{"formula": "Ba2VS3F2", "sg": "Pnma", "xc": "r2SCAN shifted to the HSE06 gap", "refractive index at long wavelengths": 2.13, "electronic permittivity": 4.52, "refractive index at 589 nm": 2.26, "birefringence at long wavelengths": 0.150, "birefringence at 589 nm": 0.174, "onset of direct absorption at 1 per μm [eV]": 2.30}
{"formula": "K2AuPO4", "sg": "P21/m", "xc": "r2SCAN shifted to the HSE06 gap", "refractive index at long wavelengths": 1.79, "electronic permittivity": 3.20, "refractive index at 589 nm": 1.85, "birefringence at long wavelengths": 0.263, "birefringence at 589 nm": 0.350, "Abbe number": 18}
{"formula": "RbCdAuS2", "sg": "P2/c", "xc": "r2SCAN+rVV10 shifted to the HSE06 gap", "refractive index at long wavelengths": 2.23, "electronic permittivity": 4.98, "refractive index at 589 nm": 2.34, "birefringence at long wavelengths": 0.040, "birefringence at 589 nm": 0.039, "Abbe number": 15}
{"formula": "Na2CdF4", "sg": "Pbam", "xc": "r2SCAN shifted to the HSE06 gap", "refractive index at long wavelengths": 1.43, "electronic permittivity": 2.05, "refractive index at 589 nm": 1.44, "birefringence at long wavelengths": 0.010, "birefringence at 589 nm": 0.011, "Abbe number": 74}